TiSiTe (space group P4/nmm, tetragonal) / phonons alone in PBEsol, at 300 K, with spin-orbit coupling / ρph(300 K) with SOC: 31.83 μΩ-cm / electron mean free path at room temperature including spin-orbit coupling: 20.2 nm
Ti5HgB8 (space group P-6m2) / phonons alone in PBEsol, at 300 K, with spin-orbit coupling / ρph(300 K) with SOC: 12.37 μΩ-cm / electron mean free path at room temperature including spin-orbit coupling: 20.8 nm
Hf₂BeB (space group Amm2, orthorhombic) / phonons alone in PBEsol, at 300 K, with spin-orbit coupling / ρph(300 K) with SOC: 48.21 μΩ-cm / electron mean free path at room temperature including spin-orbit coupling: 2.5 nm